First-principles data

- Lu2NiSn6 [No. 65], r²SCAN geometry, a < c < b setting: r2SCAN+SOC ρ₀λ product along a (constant mean free path approximation) 13.5 ×10⁻¹⁶ Ω m², b-axis ρ₀λ figure of merit in the constant-mean-free-path approximation 42.6 ×10⁻¹⁶ Ω m², ρλ along the c axis at constant λ 16.9 ×10⁻¹⁶ Ω m², ρλ (constant λ, from direction-averaged σ) 19.2 ×10⁻¹⁶ Ω m²
- filled skutterudite Co4SnSb12, r²SCAN geometry: r²SCAN ρ₀ × λ, isotropic constant electron mean free path 27.2 ×10⁻¹⁶ Ω m²
- antiperovskite Sc3SnC, r²SCAN geometry: r²SCAN ρ₀ × λ, isotropic constant electron mean free path 19.8 ×10⁻¹⁶ Ω m²
- TiPdGe [P-62m], r2SCAN structure: HSE ρ₀λ product along a (constant mean free path approximation) 77.5 ×10⁻¹⁶ Ω m², ρλ along the c axis at constant λ 52.4 ×10⁻¹⁶ Ω m², ρλ (constant λ, from direction-averaged σ) 66.8 ×10⁻¹⁶ Ω m²
- ScRh3 [No. 221], r²SCAN geometry: GGA-PBEsol ρ₀ × λ, isotropic constant electron mean free path 7.21 ×10⁻¹⁶ Ω m²
- Sr5Al9 [No. 166], r²SCAN geometry: LAK ρ₀λ product along a (constant mean free path approximation) 19.7 ×10⁻¹⁶ Ω m², ρλ along the c axis at constant λ 98.7 ×10⁻¹⁶ Ω m², ρλ (constant λ, from direction-averaged σ) 26.8 ×10⁻¹⁶ Ω m²
- B20 PtAl [No. 198]: HSE (remark: not checked against measurements) ρ₀ × λ, isotropic constant electron mean free path 38.9 ×10⁻¹⁶ Ω m²
- K2Hg7 [P-3m1], r2SCAN structure: HSE ρ₀λ product along a (constant mean free path approximation) 22.4 ×10⁻¹⁶ Ω m², ρλ along the c axis at constant λ 23.9 ×10⁻¹⁶ Ω m², ρλ (constant λ, from direction-averaged σ) 22.9 ×10⁻¹⁶ Ω m²
- LaRh3Si2 [No. 191], r²SCAN geometry: r2SCAN+SOC ρ₀λ product along a (constant mean free path approximation) 41.5 ×10⁻¹⁶ Ω m², ρλ along the c axis at constant λ 8.32 ×10⁻¹⁶ Ω m², ρλ (constant λ, from direction-averaged σ) 17.8 ×10⁻¹⁶ Ω m²
- Y2AlGe3 [No. 62], r2SCAN-relaxed structure, b < a < c: GGA-PBEsol ρ₀λ product along a (constant mean free path approximation) 15.6 ×10⁻¹⁶ Ω m², b-axis ρ₀λ figure of merit in the constant-mean-free-path approximation 39.1 ×10⁻¹⁶ Ω m², ρλ along the c axis at constant λ 50.3 ×10⁻¹⁶ Ω m², ρλ (constant λ, from direction-averaged σ) 27.4 ×10⁻¹⁶ Ω m²
- SrCd [No. 221], r²SCAN geometry: GGA-PBEsol ρ₀ × λ, isotropic constant electron mean free path 15.0 ×10⁻¹⁶ Ω m²
- NbNiSi [No. 62], r2SCAN-relaxed structure, b < a < c: GGA-PBEsol ρ₀λ product along a (constant mean free path approximation) 13.5 ×10⁻¹⁶ Ω m², b-axis ρ₀λ figure of merit in the constant-mean-free-path approximation 23.4 ×10⁻¹⁶ Ω m², ρλ along the c axis at constant λ 18.9 ×10⁻¹⁶ Ω m², ρλ (constant λ, from direction-averaged σ) 17.7 ×10⁻¹⁶ Ω m²
- Li2PdGa [No. 216], r²SCAN geometry: HSE ρ₀ × λ, isotropic constant electron mean free path 8.19 ×10⁻¹⁶ Ω m²
- CaCdPb [P-62m], r2SCAN structure: r²SCAN ρ₀λ product along a (constant mean free path approximation) 54.5 ×10⁻¹⁶ Ω m², ρλ along the c axis at constant λ 68.8 ×10⁻¹⁶ Ω m², ρλ (constant λ, from direction-averaged σ) 58.5 ×10⁻¹⁶ Ω m²
- BaGa4 [I4/mmm], r2SCAN structure: GGA-PBEsol ρ₀λ product along a (constant mean free path approximation) 15.8 ×10⁻¹⁶ Ω m², ρλ along the c axis at constant λ 29.4 ×10⁻¹⁶ Ω m², ρλ (constant λ, from direction-averaged σ) 18.7 ×10⁻¹⁶ Ω m²
- antiperovskite Sc3InN [Pm-3m], r2SCAN structure: HSE ρ₀ × λ, isotropic constant electron mean free path 19.9 ×10⁻¹⁶ Ω m²
- LuPt2Si2 [I4/mmm], r2SCAN structure: r2SCAN+SOC ρ₀λ product along a (constant mean free path approximation) 13.5 ×10⁻¹⁶ Ω m², ρλ along the c axis at constant λ 10.3 ×10⁻¹⁶ Ω m², ρλ (constant λ, from direction-averaged σ) 12.2 ×10⁻¹⁶ Ω m²
- HfRuSi [No. 46], r2SCAN-optimized geometry with lattice parameters c < a < b: HSE ρ₀λ product along a (constant mean free path approximation) 16.7 ×10⁻¹⁶ Ω m², b-axis ρ₀λ figure of merit in the constant-mean-free-path approximation 95.7 ×10⁻¹⁶ Ω m², ρλ along the c axis at constant λ 63.5 ×10⁻¹⁶ Ω m², ρλ (constant λ, from direction-averaged σ) 34.9 ×10⁻¹⁶ Ω m²
- MgIn [P4/mmm], r2SCAN structure: r2SCAN+SOC ρ₀λ product along a (constant mean free path approximation) 7.91 ×10⁻¹⁶ Ω m², ρλ along the c axis at constant λ 8.81 ×10⁻¹⁶ Ω m², ρλ (constant λ, from direction-averaged σ) 8.19 ×10⁻¹⁶ Ω m²
- HfIr3B4 [No. 176], r²SCAN geometry: GGA-PBEsol ρ₀λ product along a (constant mean free path approximation) 30.4 ×10⁻¹⁶ Ω m², ρλ along the c axis at constant λ 11.6 ×10⁻¹⁶ Ω m², ρλ (constant λ, from direction-averaged σ) 19.8 ×10⁻¹⁶ Ω m²
- Pd2As [No. 189], r²SCAN geometry: HSE ρ₀λ product along a (constant mean free path approximation) 14.4 ×10⁻¹⁶ Ω m², ρλ along the c axis at constant λ 16.1 ×10⁻¹⁶ Ω m², ρλ (constant λ, from direction-averaged σ) 14.9 ×10⁻¹⁶ Ω m²
- LuGa3 [Pm-3m], r2SCAN structure: r²SCAN ρ₀ × λ, isotropic constant electron mean free path 9.11 ×10⁻¹⁶ Ω m²
- RhAs [Pnma], r2SCAN structure, axes b < a < c: GGA-PBEsol ρ₀λ product along a (constant mean free path approximation) 29.4 ×10⁻¹⁶ Ω m², b-axis ρ₀λ figure of merit in the constant-mean-free-path approximation 18.9 ×10⁻¹⁶ Ω m², ρλ along the c axis at constant λ 15.7 ×10⁻¹⁶ Ω m², ρλ (constant λ, from direction-averaged σ) 19.9 ×10⁻¹⁶ Ω m²
- C14 Laves phase LuOs2, r²SCAN geometry: HSE ρ₀λ product along a (constant mean free path approximation) 16.8 ×10⁻¹⁶ Ω m², ρλ along the c axis at constant λ 6.89 ×10⁻¹⁶ Ω m², ρλ (constant λ, from direction-averaged σ) 11.4 ×10⁻¹⁶ Ω m²
- ZrCuSi [No. 62], r2SCAN-relaxed structure, b < a < c: GGA-PBEsol ρ₀λ product along a (constant mean free path approximation) 13.7 ×10⁻¹⁶ Ω m², b-axis ρ₀λ figure of merit in the constant-mean-free-path approximation 24.7 ×10⁻¹⁶ Ω m², ρλ along the c axis at constant λ 24.2 ×10⁻¹⁶ Ω m², ρλ (constant λ, from direction-averaged σ) 19.3 ×10⁻¹⁶ Ω m²
- Ca2Ni12As7 [No. 174], r²SCAN geometry: r²SCAN ρ₀λ product along a (constant mean free path approximation) 29.1 ×10⁻¹⁶ Ω m², ρλ along the c axis at constant λ 10.0 ×10⁻¹⁶ Ω m², ρλ (constant λ, from direction-averaged σ) 17.8 ×10⁻¹⁶ Ω m²
- Ta2AlC MAX phase [P63/mmc]: LAK (remark: not checked against measurements) ρ₀λ product along a (constant mean free path approximation) 10.4 ×10⁻¹⁶ Ω m², ρλ along the c axis at constant λ 48.5 ×10⁻¹⁶ Ω m², orientation-averaged ρ₀λ figure of merit in the constant-mean-free-path approximation 14.1 ×10⁻¹⁶ Ω m²
- Li2PdH2 [No. 139], r²SCAN geometry: LAK ρ₀λ product along a (constant mean free path approximation) 28.0 ×10⁻¹⁶ Ω m², ρλ along the c axis at constant λ 546 ×10⁻¹⁶ Ω m², ρλ (constant λ, from direction-averaged σ) 41.0 ×10⁻¹⁶ Ω m²
- NaCl-type tin arsenide, r²SCAN geometry: LAK ρ₀ × λ, isotropic constant electron mean free path 9.75 ×10⁻¹⁶ Ω m²
- YMgCu4 [No. 216]: HSE (remark: not checked against measurements) ρ₀ × λ, isotropic constant electron mean free path 13.0 ×10⁻¹⁶ Ω m²
- YPd [No. 63], r²SCAN geometry, a < c < b setting: LAK ρ₀λ product along a (constant mean free path approximation) 12.0 ×10⁻¹⁶ Ω m², b-axis ρ₀λ figure of merit in the constant-mean-free-path approximation 23.3 ×10⁻¹⁶ Ω m², ρλ along the c axis at constant λ 8.69 ×10⁻¹⁶ Ω m², ρλ (constant λ, from direction-averaged σ) 12.4 ×10⁻¹⁶ Ω m²
- Ba7Al4Ge9 [No. 42], r2SCAN-optimized geometry with lattice parameters c < a < b: LAK ρ₀λ product along a (constant mean free path approximation) 126 ×10⁻¹⁶ Ω m², b-axis ρ₀λ figure of merit in the constant-mean-free-path approximation 98.5 ×10⁻¹⁶ Ω m², ρλ along the c axis at constant λ 35.3 ×10⁻¹⁶ Ω m², ρλ (constant λ, from direction-averaged σ) 64.6 ×10⁻¹⁶ Ω m²